Relaxed structures from a DFT study of Ga on Hf's site near the interface of amorphous HfO2 on amorphous InGa3Zn2O8

They can include metastable forms and reference structures, such as a clean host or a free molecule. Learned potentials proposed many of the starting structures, and made any amorphous part.

A periodic cell (Ga31Hf39In10O160Zn20, net moment 1 μB), relaxed in HSE06:
260
Lattice="11 0 0 0 11 0 0 0 25.96" pbc="T T T"
O 5.141 3.475 0.038
O 6.26 8.478 -0.002
Ga 0.775 4.832 0.147
O 0.654 1.331 0.385
Ga 1.724 9.353 0.522
O 4.247 0.048 0.695
O 4.36 5.978 0.713
O 0.538 7.969 0.755
O 10.204 5.817 0.893
O 3.393 8.562 0.89
Zn 4.661 1.919 1.079
In 9.552 2.451 1.107
O 7.528 9.992 1.474
O 7.097 5.779 1.58
Zn 7.148 0.853 1.737
O 1.743 5.437 1.658
Zn 6.968 7.908 1.766
Zn 5.569 4.488 1.869
In 9.623 9.818 1.87
O 0.918 10.392 1.873
Ga 4.392 9.788 2.116
Ga 0.438 6.721 2.221
Ga 1.333 1.261 2.293
O 3.05 2.003 2.284
O 6.207 2.479 2.252
O 0.461 2.945 2.377
In 3.388 6.781 2.434
O 8.908 7.725 2.353
O 9.34 0.864 2.503
Ga 8.776 5.619 2.496
O 8.813 3.735 2.562
Zn 2.557 3.845 2.676
O 5.139 8.068 2.872
O 1.624 7.814 3.117
O 5.601 10.989 3.096
O 4.18 4.886 3.31
O 3.17 10.158 3.448
O 10.5 5.767 3.512
Zn 7.475 2.886 3.664
Ga 1.377 9.595 3.727
Zn 3.975 0.965 3.784
Ga 0.076 4.045 3.856
O 10.252 9.587 3.958
O 1.079 0.697 4.132
O 8.081 6.015 4.274
In 10.005 0.771 4.53
O 1.819 4.263 4.528
In 8.989 7.9 4.491
Ga 6.673 10.589 4.492
Ga 5.391 7.823 4.705
O 7.042 8.831 4.718
O 3.414 6.867 4.859
O 7.964 0.888 4.972
O 10.188 2.946 5.037
Ga 3.409 5.018 5.116
O 6.566 3.519 5.176
O 3.602 1.923 5.345
Ga 7.159 5.166 5.571
O 1.539 9.243 5.586
O 5.832 6.398 5.739
O 5.814 0.197 6.009
In 1.837 1.171 6.066
Ga 2.714 7.989 6.118
Zn 4.997 2.874 6.212
O 4.521 8.655 6.333
O 9.684 7.865 6.443
O 10.747 0.28 6.573
Zn 10.971 9.274 6.721
Ga 7.38 1.061 6.776
Ga 10.41 3.385 6.8
O 3.997 4.512 6.82
Ga 4.696 10.325 7.135
O 0.985 2.583 7.339
O 10.525 5.125 7.293
O 7.928 5.168 7.274
Zn 5.635 7.232 7.421
O 2.981 10.937 7.4
O 6.279 2.29 7.599
O 9.051 2.315 7.573
Ga 9.106 6.583 7.623
O 2.032 7.399 7.717
O 8.261 10.752 7.821
Ga 9.865 0.652 8.198
O 7.382 7.623 8.244
Zn 0.916 5.868 8.278
O 5.741 10.341 8.628
In 7.663 3.588 8.676
O 0.402 9.764 8.674
Ga 4.188 4.659 8.759
O 4.535 6.641 8.898
Ga 7.431 9.388 8.871
Ga 2.182 10.297 8.931
Zn 1.771 2.639 9.016
O 3.757 2.864 9.149
Zn 5.463 1.511 9.2
O 10.191 6.875 9.207
Ga 2.841 7.364 9.45
O 5.999 4.624 9.551
O 2.366 5.438 9.597
O 3.443 9.147 9.615
O 1.953 0.76 9.972
O 9.895 0.98 10.027
Ga 10.723 8.659 10.022
O 7.17 2.048 10.108
O 8.954 9.296 10.136
In 6.322 6.623 10.193
O 8.873 4.145 10.438
O 6.434 8.816 10.5
O 1.332 7.799 10.607
Ga 9.561 5.851 10.681
Ga 4.865 9.864 10.681
O 4.823 0.685 10.782
O 1.133 3.128 10.761
Ga 8.31 0.933 11.019
Zn 0.475 0.444 11.12
In 3.313 1.986 11.198
O 8.148 6.834 11.174
Ga 1.856 4.784 11.407
Zn 7.263 3.474 11.565
O 3.554 4.009 11.695
O 10.995 5.323 11.684
Ga 7.967 8.793 11.684
O 5.102 6.667 11.88
O 0.126 9.601 11.855
In 10.298 3.151 12.031
O 7.71 10.681 12.214
O 4.542 9.363 12.402
O 8.39 2.101 12.502
Ga 4.735 5.053 12.537
Ga 1.172 8.039 12.495
O 0.015 1.298 12.809
O 2.145 6.33 12.829
O 2.848 0.942 12.928
O 6.257 4.138 12.973
Zn 5.724 8.053 13.195
O 1.316 3.733 13.315
O 10.628 7.41 13.399
O 7.629 8.233 13.37
Zn 10.461 10.411 13.478
Zn 3.482 10.224 13.643
O 9.749 4.217 13.8
Hf 0.301 5.533 13.867
Hf 7.47 0.791 14.089
Hf 1.589 1.944 14.081
O 2.138 8.628 14.072
O 4.354 5.254 14.392
Zn 8.954 7.439 14.519
O 5.795 2.043 14.703
Hf 3.225 6.941 14.714
O 8.998 10.683 14.72
Hf 5.819 4.038 15.036
O 4.967 7.951 14.985
O 0.639 10.852 15.057
O 8.521 2.134 15.322
O 6.178 10.621 15.279
O 1.72 5.678 15.369
O 3.068 2.439 15.462
O 7.412 5.054 15.599
O 10.137 5.956 15.61
O 3.379 10.572 15.558
O 0.408 2.277 15.711
Hf 9.23 4.072 15.804
Hf 10.01 0.872 16.081
Hf 4.662 1.013 16.087
O 8.002 7.914 16.143
Hf 1.635 9.488 16.187
Hf 6.211 8.858 16.448
O 2.763 7.693 16.606
O 0.063 8.126 16.695
O 5.487 3.959 17.036
Hf 1.895 3.058 17.093
O 0.036 4.156 17.058
Hf 0.754 6.231 17.085
O 5.56 7.138 17.547
O 10.21 10.389 17.452
O 5.969 1.175 17.609
O 8.54 4.269 17.706
Hf 9.188 8.516 17.705
O 9.591 1.832 17.849
Hf 6.94 5.582 17.805
O 3.557 1.941 17.854
O 7.565 9.73 17.893
O 2.224 10.107 17.94
O 2.245 4.859 18.01
O 5.028 9.63 18.006
O 1.136 1.855 18.498
Hf 3.772 8.012 18.456
O 8.316 6.864 18.659
Hf 5.331 2.826 18.79
Hf 10.158 3.653 18.895
O 10.835 5.784 18.92
O 1.729 7.496 18.965
Hf 10.094 0.399 19.22
Hf 6.463 10.929 19.247
Hf 2.702 0.602 19.269
O 6.296 4.653 19.45
O 10.193 8.511 19.514
O 3.913 6.363 19.658
O 6.96 2.055 19.77
Hf 1.824 5.631 19.931
O 4.65 0.938 19.951
O 8.427 10.799 20.134
O 0.842 10.854 20.135
O 8.952 4.551 20.234
O 3.308 9.268 20.163
O 9.969 2.071 20.356
O 0.799 3.915 20.356
Hf 9.502 6.551 20.424
Hf 1.008 8.821 20.438
O 4.306 3.504 20.461
O 6.219 9.826 21.011
O 2.429 1.683 21.088
Hf 7.539 3.42 21.138
O 0.463 6.872 21.244
Hf 4.725 5.397 21.294
O 8.135 7.767 21.331
Hf 0.584 2.24 21.503
O 2.687 5.773 21.784
Hf 4.501 9.18 21.846
Hf 8.354 9.729 21.915
Hf 4.243 2.095 22.021
O 6.638 5.009 22.003
O 5.334 7.283 22.026
O 10.391 9.585 21.957
O 2.029 8.788 22.325
O 9.184 5.753 22.4
O 4.254 0.074 22.525
O 6.259 2.24 22.46
O 8.8 2.897 22.677
O 4.228 4.026 22.946
Hf 7.308 6.749 22.939
O 0.623 0.824 23.136
O 0.479 3.396 23.129
Hf 1.545 6.859 23.119
Ga 0.721 9.944 23.315
O 8.319 0.115 23.444
O 7.497 8.72 23.596
Hf 9.636 4.409 23.817
O 4.321 9.031 23.98
O 3.241 1.791 24.059
Hf 7.5 1.857 24.051
O 0.296 8.259 24.064
O 0.267 5.776 24.445
O 3.041 6.5 24.395
O 5.766 6.039 24.472
Hf 1.306 2.15 24.558
Hf 4.042 10.948 24.584
O 6.036 0.437 24.734
O 8.506 6.304 24.679
Hf 4.03 4.612 24.834
O 8.068 3.68 24.941
O 1.928 10.37 24.944
Hf 7.518 10.001 25.249
Hf 4.627 7.54 25.347
O 2.227 3.863 25.389
Hf 10.076 7.409 25.396
O 10.679 3.348 25.549
Zn 7.139 5.213 25.694
O 9.373 9.267 25.754
O 8.223 1.161 25.93

A periodic cell (Ga30Hf40In10O160Zn20), relaxed in r2SCAN:
260
Lattice="11 0 0 0 11 0 0 0 25.96" pbc="T T T"
O 6.262 8.425 0.016
Ga 0.836 4.88 0.19
O 0.698 1.347 0.378
Ga 1.803 9.311 0.596
O 4.467 5.744 0.71
O 0.597 7.938 0.731
O 4.134 10.99 0.724
O 3.453 8.439 0.931
Zn 4.719 1.901 0.958
O 10.219 5.832 0.959
In 9.712 2.422 1.081
O 7.559 9.995 1.459
O 7.148 5.833 1.637
Zn 7.199 0.9 1.732
O 1.79 5.484 1.706
Zn 7.035 7.955 1.785
In 9.684 9.845 1.852
O 0.982 10.334 1.925
Ga 1.389 1.282 2.137
Zn 5.676 4.569 2.077
Ga 4.46 9.771 2.129
O 3.132 2.038 2.207
O 6.167 2.614 2.165
Ga 0.461 6.764 2.266
O 8.999 7.773 2.327
O 0.547 3.016 2.398
O 9.339 0.879 2.492
O 8.853 3.71 2.541
Ga 8.849 5.593 2.503
In 3.426 6.765 2.457
Zn 2.596 3.84 2.71
O 5.202 8.062 2.875
O 5.683 0.07 3.033
O 1.654 7.851 3.152
O 4.214 4.91 3.375
O 3.287 10.142 3.509
Zn 7.522 2.864 3.63
O 10.538 5.794 3.568
Zn 4.008 1.008 3.719
Ga 1.447 9.652 3.738
Ga 0.135 4.071 3.886
O 10.266 9.635 3.998
O 1.146 0.739 4.066
O 8.098 6.048 4.251
In 10.06 0.807 4.507
In 9.028 7.929 4.48
Ga 6.717 10.638 4.465
O 1.868 4.276 4.578
Ga 5.424 7.865 4.72
O 7.074 8.875 4.712
O 7.993 0.965 4.936
O 3.437 6.899 4.878
O 10.211 2.972 5.042
O 6.578 3.544 5.114
Ga 3.442 5.05 5.169
O 3.651 1.963 5.293
Ga 7.185 5.182 5.546
O 1.583 9.316 5.607
O 5.859 6.42 5.736
O 5.855 0.232 5.989
In 1.878 1.212 6.024
Ga 2.733 8.029 6.127
Zn 5.037 2.888 6.183
O 9.711 7.886 6.447
O 4.553 8.683 6.352
O 10.791 0.324 6.556
Zn 10.972 9.317 6.679
Ga 7.433 1.099 6.763
Ga 10.438 3.397 6.808
O 4.052 4.521 6.849
Ga 4.728 10.37 7.119
O 1.037 2.63 7.326
O 10.53 5.141 7.31
O 7.931 5.186 7.263
O 3.02 0.003 7.405
Zn 5.645 7.24 7.421
O 6.302 2.319 7.58
O 9.079 2.316 7.574
Ga 9.114 6.605 7.62
O 2.034 7.428 7.721
O 8.303 10.759 7.793
Ga 9.917 0.64 8.209
O 7.395 7.641 8.245
Zn 0.933 5.879 8.277
O 5.768 10.393 8.622
In 7.686 3.604 8.669
O 0.385 9.823 8.66
Ga 4.208 4.661 8.779
O 4.549 6.651 8.896
Ga 7.439 9.42 8.858
Ga 2.192 10.324 8.908
Zn 1.781 2.648 9.018
Zn 5.471 1.52 9.18
O 3.775 2.861 9.153
O 10.202 6.908 9.206
Ga 2.856 7.386 9.452
O 6.016 4.62 9.593
O 2.374 5.46 9.601
O 3.462 9.172 9.59
O 1.96 0.767 9.982
O 9.917 1.02 10.044
Ga 10.718 8.69 10.008
O 7.181 2.048 10.091
O 8.95 9.34 10.128
In 6.339 6.644 10.185
O 8.876 4.162 10.437
O 6.431 8.838 10.498
O 1.338 7.843 10.596
Ga 9.57 5.874 10.674
Ga 4.865 9.887 10.688
O 4.856 0.709 10.794
O 1.156 3.136 10.766
Ga 8.313 0.93 11.013
Zn 0.491 0.446 11.141
In 3.326 1.996 11.207
O 8.163 6.861 11.188
Ga 1.867 4.807 11.41
Zn 7.228 3.474 11.543
O 3.568 4.028 11.69
O 10.995 5.327 11.678
Ga 7.97 8.81 11.685
O 5.09 6.697 11.865
O 0.096 9.617 11.861
In 10.282 3.147 11.995
O 7.709 10.685 12.22
O 4.515 9.382 12.408
O 8.366 2.108 12.501
Ga 4.757 5.073 12.524
Ga 1.161 8.064 12.487
O 0.003 1.299 12.826
O 2.132 6.345 12.809
O 2.847 0.941 12.945
O 6.275 4.159 12.981
Zn 5.713 8.073 13.177
O 1.324 3.751 13.319
O 10.611 7.42 13.389
O 7.612 8.253 13.377
Zn 10.422 10.404 13.495
Zn 3.459 10.22 13.676
O 9.744 4.198 13.795
Hf 0.277 5.539 13.858
Hf 7.455 0.812 14.082
Hf 1.581 1.968 14.07
O 2.122 8.644 14.061
O 4.328 5.261 14.375
Zn 8.956 7.465 14.505
O 5.778 2.05 14.687
Hf 3.208 6.952 14.686
O 8.956 10.677 14.744
Hf 5.772 4.041 15.042
O 4.955 7.963 14.96
O 0.572 10.776 15.085
O 8.509 2.137 15.339
O 6.141 10.626 15.264
O 1.694 5.693 15.354
O 3.071 2.474 15.455
O 7.366 5.068 15.607
O 10.097 5.96 15.599
O 3.325 10.588 15.601
O 0.428 2.195 15.733
Hf 9.173 4.089 15.785
Hf 9.978 0.846 16.12
Hf 4.634 1.025 16.077
O 7.998 7.925 16.118
Hf 1.601 9.469 16.223
Hf 6.203 8.865 16.404
O 2.784 7.712 16.569
O 0.04 8.104 16.697
O 5.454 3.925 17.043
O 10.981 4.116 17.035
Hf 1.861 3.015 17.092
Hf 0.712 6.194 17.077
O 5.559 7.106 17.505
O 10.187 10.373 17.504
O 5.928 1.163 17.609
O 8.487 4.233 17.709
Hf 9.159 8.507 17.7
Hf 6.91 5.556 17.832
O 9.546 1.79 17.904
O 3.506 1.9 17.851
O 7.537 9.725 17.875
O 2.22 4.806 17.974
O 5.007 9.597 17.981
O 2.116 10.041 18.044
Hf 3.814 7.928 18.408
O 1.081 1.823 18.531
O 8.287 6.856 18.659
Hf 5.281 2.815 18.809
O 1.734 7.384 18.84
Hf 10.098 3.628 18.898
O 10.791 5.751 18.904
Hf 6.415 10.913 19.219
Hf 10.063 0.361 19.294
Hf 2.623 0.619 19.297
O 6.198 4.664 19.473
O 10.212 8.496 19.497
O 3.907 6.285 19.614
O 6.909 2.039 19.777
Hf 1.828 5.563 19.905
O 4.578 0.903 19.962
O 3.33 9.09 20.145
O 8.352 10.788 20.122
O 8.901 4.54 20.248
Hf 1.096 8.72 20.247
O 0.816 10.77 20.233
O 0.761 3.9 20.333
O 9.9 2.062 20.425
O 4.186 3.456 20.432
Hf 9.49 6.552 20.436
O 6.152 9.81 21.005
O 2.327 1.656 21.131
Hf 7.571 3.319 21.207
Hf 4.751 5.327 21.247
O 0.491 6.882 21.18
O 8.1 7.772 21.317
Hf 0.512 2.322 21.588
O 2.682 5.739 21.75
Hf 4.473 9.095 21.853
Hf 4.172 2.046 22.031
O 6.662 4.945 22.009
O 5.335 7.218 21.993
O 10.162 9.674 22.026
Hf 8.145 9.784 21.961
O 2.005 8.763 22.256
O 9.219 5.784 22.406
O 4.163 0.001 22.523
O 6.182 2.198 22.454
O 8.743 2.884 22.795
O 4.188 4.008 22.9
Hf 7.322 6.72 22.915
O 0.469 3.543 23.139
Hf 1.548 6.747 23.127
O 0.517 0.966 23.235
Hf 0.68 9.94 23.25
O 8.098 0.163 23.474
O 7.409 8.688 23.607
Hf 9.611 4.425 23.878
O 0.204 8.154 23.986
O 4.344 8.951 23.988
O 3.162 1.723 24.063
Hf 7.247 1.984 24.243
O 3.056 6.464 24.375
O 0.295 5.792 24.514
O 5.786 5.976 24.457
Hf 3.99 10.892 24.596
Hf 1.261 2.244 24.686
O 8.511 6.326 24.691
O 5.952 0.357 24.848
Hf 4.17 4.47 24.828
O 1.978 10.153 24.93
O 8.029 3.751 25.012
Hf 7.5 10 25.241
Hf 4.64 7.462 25.348
O 5.39 3.023 25.423
Hf 10.069 7.401 25.449
O 10.648 3.509 25.53
O 2.319 3.881 25.47
O 9.42 9.31 25.694
Zn 7.156 5.284 25.763
O 8.201 1.197 25.95
